Co7In in Fm-3m by TM => magnetization M 1.38 Bohr magnetons per atom